First-principles data

1. AgMgZnAlTe$_4$ (I$\bar{4}$): r2SCAN net moment 0.00 μB per atom
2. BiAu$_4$Sb$_4$P$_7$F$_{48}$ (P1): HSE06+D3 net moment 0.00 μB per atom
3. Cu$_3$SbTe$_4$ (Pmn2$_1$): r2SCAN net moment 0.00 μB per atom
4. FeAlN$_2$ (I$\bar{4}$2d): r2SCAN net moment 0.00 μB per atom
5. AgSbO$_3$ (silver metaantimonate) (Pn$\bar{3}$): r2SCAN net moment 0.00 μB per atom
6. Na$_2$TeO$_3$ (sodium tellurate(IV)) (P2$_1$/c): r2SCAN+rVV10 net moment 0.00 μB per atom
7. kappa-phase Hf$_9$Os$_4$B: r2SCAN net moment 0.00 μB per atom
8. zincblende boron nitride: HSE06 net moment 0.00 μB per atom
9. GdAlO$_3$ (gadolinium orthoaluminate) (Ia$\bar{3}$): r2SCAN (remark: the magnetic order is undecided) net moment 0.70 μB per atom
10. CsNi3In4 (R-3m): r2SCAN+rVV10 net moment 0.00 μB per atom
11. Ta$_4$MoC$_5$ (P6$_3$/mmc): r2SCAN net moment 0.00 μB per atom
12. Sn$_2$SeI$_2$ (R$\bar{3}$m): rev-vdW-DF2 net moment 0.00 μB per atom